We ran DFT-HSE06 on neutral V_N (site 3 of 8) in monoclinic ordered Ga0.125Al0.875N (space group Pm) (32-atom cell) and found that its computed max. energy gap near EF is 3.093 eV and its computed HOMO-LUMO gap is 0.000 eV.
When orthorhombic HMoO5W (space group Imm2) (far pair) is calculated with DFT-PBE, the computed max. energy gap near EF is 0.623 eV and the computed HOMO-LUMO gap is 0.000 eV.